Simulation summary

* InGaMgSe₄ (R3m, #160): SCAN+rVV10 formation energy -0.76 eV/atom
* MnFe₁₄Co (Cmmm, #65): DFT (PBEsol) formation energy 0.02 eV/atom
* Pb₃Nb₂O₈ (R3̄m, #166): HSE06 hybrid DFT formation energy -1.99 eV/atom
* Sn₈Pb (I4/mmm, #139): r2SCAN+SOC (remark: doubtful: it includes the strain energy of another functional's geometry) formation energy 0.23 eV/atom
* HfWSe₄ (P2/m, #10): LAK (remark: doubtful: it includes the strain energy of another functional's geometry) formation energy -0.74 eV/atom
* ordered In₀.₄Ga₀.₄Al₀.₂Sb (C222₁, #20): DFT (PBEsol) (remark: doubtful: it relaxed to a cell whose proportions differ from the given one's by over 8%) formation energy -0.09 eV/atom
* Ba₂Zn₂PSbO (Cm, #8): DFT-LDA (remark: doubtful: it includes the strain energy of another functional's geometry) formation energy -1.26 eV/atom
* Sr₄Zn₂N₂AsP (Pm, #6): mBEEF (remark: doubtful: it includes the strain energy of another functional's geometry) formation energy -0.92 eV/atom